According to r2SCAN, CaInO (P4/mmm, tetragonal) has an atomic volume of 19 Å^3/atom.